reaction N2H4* → 2 NH2* on Rh(211) precovered with 1.7 (EtCp) per nm², slab area 1.78 × 10⁻¹⁴ cm² per cell by optB88-vdW//rev-vdW-DF2 (remark: not checked against measurements) -> reaction energy at infinite separation of the adsorbed species -2.26 eV
aqueous cleavage of the In-O bond of In(OH)2(H2O)-OGa(OH)2(H2O) (a cluster model of an oxide of In, Ga, Zn or Sn, such as IGZO or ITO) by H2O2 (keeping its O-O bond), 3 additional explicit water molecules, 1 M etchant, pathway in which the metal first binds the incoming group by LC-ωPBE-D3(BJ)/SMD//B3LYP-D4 (remark: this method missed its lab check; the metal has fewer neighbors than in many solids, so may react far more easily than its film; the metal may hold too few waters; ωB97M-V's barriers on metals are below measured ones; forms with a further bridge, which can be much lower, were left out) -> log₁₀(k_TST/s⁻¹) per bond (25 °C, [etchant] = 1 M) 5.1
rutile (TiO2), Mn substituting for Ti (MnTi), net magnetization 4 μB (q = -1), 5 μB (q = -2) by DD-r²SCAN + one-dimensional multiphonon theory with HSE06 coupling (remark: depends on the cell's size; the host also self-traps holes; from an extrapolated curve; other routes probably dominate; such values missed their lab check badly, and real capture can be far faster) -> direct multiphonon-emission cross section for valence-band hole capture at 300 K, q = -2 3.6e-23 cm²
Zn4SeS3 in P-43m, interstitial Ar atom (Ar_i), ordered alloy by G₀W₀@r²SCAN + r²SCAN relaxation energies (remark: the carriers may be the host's own; a lower state may be missing; the host's gap may be too narrow; not converged with the cell's size; not checked against measurements) -> (+2/0) charge transition level above the VBM 1.23 eV